DFT results

Crystal	Space group	Case	Theory	Remark	Result	expt.
Ni3Os	I4/mmm	on the lattice of Ni3Fe	PBE	-	DOS within ~0.2 eV of E_F 1.265 states/eV per atom; average Fermi velocity 2.329 10⁵ m/s; largest local magnetic moment (spin contribution) 0.000 μ_B	-
AgCuPdSn	Pm	-	r2SCAN	-	DOS within ~0.2 eV of E_F 0.341 states/eV per atom	-
As2GaIn2N	Imm2	-	PBEsol	-	DOS within ~0.2 eV of E_F 0.111 states/eV per atom	-
FePt2Ni	P4/mmm	+3% biaxial strain in the (110) plane, other dimensions held	PBE	-	DOS within ~0.2 eV of E_F 0.871 states/eV per atom; spin polarisation near the Fermi level -56.24 %; largest local magnetic moment (spin contribution) 3.254 μ_B; E_strain 34.15 meV/atom; ⟨σ_∥⟩ (tension positive) 12.39 GPa	-
Ru2CoNiAl4	R-3m	+3.6% uniaxial strain along [0001], other dimensions held	PBEsol	-	DOS within ~0.2 eV of E_F 0.233 states/eV per atom	-
Hf2Nb	P-3m1	at 4 GPa	r2SCAN	-	DOS within ~0.2 eV of E_F 0.839 states/eV per atom	-
V2Se5	I4/mmm	-	PBEsol	-	DOS within ~0.2 eV of E_F 0.743 states/eV per atom	-
CoGe	P6_3/mmc	-	LDA	-	DOS within ~0.2 eV of E_F 0.892 states/eV per atom; energy difference ΔE with respect to the P213 phase 515.2 meV/atom	-
Mn	Im-3m	-	MS2	-	DOS within ~0.2 eV of E_F 1.525 states/eV per atom; average Fermi velocity 4.285 10⁵ m/s; largest local magnetic moment (spin contribution) 0.000 μ_B	Mn (γ): ordered moment 2.4 μB (for Mn, antiferromagnetic)
ordered Hf0.5Ti0.5N	P4/mmm	-1% biaxial strain in the (100) plane	WC	-	DOS within ~0.2 eV of E_F 0.385 states/eV per atom; average Fermi velocity 7.762 10⁵ m/s	-
HfPd5	F-43m	-	optB88-vdW	-	DOS within ~0.2 eV of E_F 0.711 states/eV per atom	-
HfS2Se2W	P3m1	-	r2SCAN+rVV10	-	DOS within ~0.2 eV of E_F 0.143 states/eV per atom	-
Co2GaLiO4	C2/m	at 4 GPa	LDA	doubtful	DOS within ~0.2 eV of E_F 0.126 states/eV per atom	-
MoReTe4	Cm	+1.5% shear strain between [010] and [100]	PBE+D3(BJ)	-	DOS within ~0.2 eV of E_F 0.445 states/eV per atom; E_strain 0.371 meV/atom; shear stress 0.327 GPa	-
MoTe4Ti	P-6m2	+1.2% biaxial strain in the (0001) plane	LDA	-	DOS within ~0.2 eV of E_F 0.355 states/eV per atom; E_strain 2.461 meV/atom; ⟨σ_∥⟩ (tension positive) 1.369 GPa	-
Ga	Cmce	-	LDA	-	DOS within ~0.2 eV of E_F 0.215 states/eV per atom; average Fermi velocity 8.037 10⁵ m/s	-
AgCuAl2	Cm	-	PBEsol	-	DOS within ~0.2 eV of E_F 0.331 states/eV per atom; average Fermi velocity 9.456 10⁵ m/s; unscreened plasma energy averaged over polarisation directions 8.143 eV; direction-averaged ρλ 8.443 10⁻¹⁶ Ω m²	-
CGeSn2	P-4m2	-	PBEsol	-	DOS within ~0.2 eV of E_F 0.183 states/eV per atom; average Fermi velocity 3.889 10⁵ m/s; arithmetic mean of the Voigt and Reuss shear moduli 37.89 GPa; aggregate Young's modulus Y (VRH) 97.85 GPa; C11 123.5 GPa; C12 52.41 GPa	-
N5NbTi4	R-3m	+0.75% uniaxial strain along [11-20]	PBE	-	DOS within ~0.2 eV of E_F 0.417 states/eV per atom; E_strain 0.707 meV/atom; σ_uniaxial (tensile > 0) 3.032 GPa	-
Ag3Ge2Zn3	Pmm2	+2.4% biaxial strain in the (001) plane	WC	-	DOS within ~0.2 eV of E_F 0.357 states/eV per atom	-
Pt3PdGe2Si2	Pm	+0.75% biaxial strain in the (010) plane	LDA	-	DOS within ~0.2 eV of E_F 0.256 states/eV per atom; E_strain 1.079 meV/atom; ⟨σ_∥⟩ (tension positive) 1.617 GPa	-
C3Ge5	P-43m	on the lattice of Si5C3	LDA	-	DOS within ~0.2 eV of E_F 0.041 states/eV per atom; arithmetic mean of the Voigt and Reuss shear moduli 125.0 GPa; aggregate Young's modulus Y (VRH) 318.6 GPa; C11 354.3 GPa; C12 175.8 GPa; C44 156.6 GPa	-
C2NbSi	R3m	-	PBEsol	-	DOS within ~0.2 eV of E_F 0.463 states/eV per atom; average Fermi velocity 3.382 10⁵ m/s	-
AsClTa	R3m	at 1 GPa	r2SCAN+rVV10	-	DOS within ~0.2 eV of E_F 0.436 states/eV per atom	-
B4CoCrNi2	Pm	-	PBE	-	DOS within ~0.2 eV of E_F 0.515 states/eV per atom	-
MnP-type NiSi	Pnma	-0.8% biaxial strain in the (010) plane	PBE	-	DOS within ~0.2 eV of E_F 0.246 states/eV per atom	-
CoGe2Ni3Si2	P4mm	+0.8% uniaxial strain along [001]	PBE+rVV10L	-	DOS within ~0.2 eV of E_F 0.220 states/eV per atom	-
GeScZn	P-62m	-	WC	-	DOS within ~0.2 eV of E_F 0.781 states/eV per atom	-
CMoNZr	P4/mmm	-	PBEsol	-	DOS within ~0.2 eV of E_F 0.463 states/eV per atom; average Fermi velocity 5.967 10⁵ m/s; arithmetic mean of the Voigt and Reuss shear moduli 176.6 GPa; aggregate Young's modulus Y (VRH) 442.6 GPa; C11 587.6 GPa; C12 268.5 GPa	-
gamma-CuTi-type AgZr	-	-	r2SCAN	-	DOS within ~0.2 eV of E_F 0.526 states/eV per atom; average Fermi velocity 5.005 10⁵ m/s	-
AgS4Ta2	-	2D slab	revPBE	-	DOS within ~0.2 eV of E_F 0.333 states/eV per atom	-
N2NbTi	Pmm2	on the lattice of TiWN2	LDA	-	DOS within ~0.2 eV of E_F 0.579 states/eV per atom; average Fermi velocity 2.991 10⁵ m/s	-